Calculated properties

According to transition-state theory on rev-vdW-DF2//r²SCAN+rVV10 (no better than guessing on published processes), the initial uptake of dimethylbis(methylcyclopentadienyl)hafnium with no inhibitor on Cu(111) (clean) vs. a-Al2O3 (7.2 OH nm⁻²) (10 Pa precursor partial pressure) (remark: this method missed its lab check on sticking probabilities; first steps on ideal surfaces, not a film's selectivity; one patch of a glass that a learned potential made; the limits are for a further step that takes 1 s or no time; the slab has a lower form; this approach missed its lab check on selectivity; uptake on Cu(111) may be too high) has a lower bound on the uptake rate on Cu(111) relative to that on Al2O3 at 150 °C, as log10 of -9.4, a lower bound on the uptake rate on Cu(111) relative to that on Al2O3 at 250 °C, as log10 of -7.3, a lower bound on the uptake rate on Cu(111) relative to that on Al2O3 at 350 °C, as log10 of -5.7, an upper limit of log10(R_Cu(111)/R_Al2O3) for uptake at 150 °C of -6.2, an upper limit of log10(R_Cu(111)/R_Al2O3) for uptake at 250 °C of -5.2 and an upper limit of log10(R_Cu(111)/R_Al2O3) for uptake at 350 °C of -4.2.